First-principles data

According to RPBE on rescaled rev-vdW-DF2 geometries, subsurface interstitial B under the Nb(110) surface (1.6 B atoms/nm², most stable site 2.15 to 4.3 Å deep) (remark: the same calculation in rev-vdW-DF2 missed its lab check on pure metals) has a ΔE_abs for BH₃(g) → B(abs) + 3/2 H₂(g) (negative if exothermic) of -0.76 eV and a ΔE vs. B(ads) of -0.03 eV.
At the RPBE on rescaled rev-vdW-DF2 geometries level, subsurface interstitial N under the Mo/Si-terminated tetragonal MoSi2(110) surface (1.9 N atoms/nm², most stable site 2.15 to 4.3 Å deep) (remark: the same calculation in rev-vdW-DF2 missed its lab check on pure metals) shows a ΔE_abs for NH₃(g) → N(abs) + 3/2 H₂(g) (negative if exothermic) of 3.83 eV and a ΔE vs. N(ads) of 3.86 eV.